Computed values

At the RPBE//rev-vdW-DF2 level, the dissociation of adsorbed N2H4 into NH2NH* and H* on Rh(211) bearing 1.7 hexafluoroacetylacetonate per nm² (1.78 nm² cell, hfac: hexafluoroacetylacetonate) (remark: the layer has a lower arrangement that the search missed; the barrier may be too high, as the path starts above the reactants' lowest state; the layer rearranges into a higher form than its reference, and a lower one may exist; the search may have missed a lower arrangement of the layer; the clean surface's cell may differ in width) shows a transition-state destabilisation relative to the clean surface, both energies referenced to the gas (positive = less stable) of 0.33 eV.